DFT results

Q: What does r2SCAN+rVV10 give for the (10-11) Ca3TeSe2 surface (No. 194) (remark: may be polar)?
A: The surface energy is 0.82 J/m².

Task: estimate the DFT-PBEsol result for CaNiGa intermetallic (No. 129).
Answer: net magnetic moment 0.00 μB per atom

Task: estimate the DFT (r2SCAN) result for TiTa2Au2C2 (R-3m).
Answer: formation energy -0.59 eV per atom

Q: What does DFT (r2SCAN) give for the (001) surface plane of gold titanium nitride (Au9Ti24N16) (No. 8)?
A: The adsorption energy of whole H2O in r2SCAN is -0.27 eV.

Q: What does r2SCAN+U+rVV10 give for BiFeO3 (R-3)?
A: The shear modulus is 33 GPa and the Young's modulus is 82 GPa.

Q: What does DFT (r2SCAN) give for iron aluminum nitride (Fe2Al2N) (No. 115)?
A: The formation energy is -0.35 eV per atom.

Task: estimate the DFT (LDA) result for wurtzite AlN (P63mc).
Answer: density 3.33 g/cm³ and energy above competing phases -1670 meV/atom
Experiment gives AlN (P63mc) a density of 3.26 g/cm³ (2H).

Task: estimate the r2SCAN with the RPA's correction result for LiTiPt2 intermetallic (No. 225).
Answer: mean energy of a set of vacancies with the RPA's correction 1.25 eV

Task: estimate the DFT (r2SCAN) result for NiIn3 intermetallic (No. 8).
Answer: density 7.77 g/cm³, energy above competing phases 2 meV/atom, cohesive energy 3.11 eV/atom and states at Fermi level 0.37 per eV per atom

Task: estimate the DFT (r2SCAN) result for H in an interstitial position in cobalt zinc indium nitride (Co12Zn3InN3) (No. 160).
Answer: binding energy of one added H atom -0.32 eV, volume that one added H atom takes up 2.5 Å³, change of the cell's net moment with one H atom added -0.98 μB and net moment lost on adding one H atom 0.98 μB

Task: estimate the r2SCANh result for PtGa15RhSn7O40 (No. 1).
Answer: theoretical band gap 2.51 eV

Q: What does HSEsol give for Ge3Sb2O9 (No. 176)?
A: The net magnetic moment is 0.00 μB per atom.

Q: What does RPBE give for the (100) CuRh2Se2S2 surface (No. 216)?
A: The adsorption energy of H by RPBE is 0.00 eV.

Q: What does hybrid DFT (HSE06) give for Mo3O2S4 (No. 8)?
A: The theoretical least direct gap is 1.56 eV and the theoretical band gap with spin-orbit coupling is 1.56 eV.

Q: What does DFT (r2SCAN) give for the (101) surface plane of lithium thallium selenide (LiTlSe2) (No. 122)?
A: The surface energy is 0.40 J/m².

Task: estimate the r2SCAN+rVV10 result for the (110) trirutile FeTa2O6 surface.
Answer: ionization potential 4.75 eV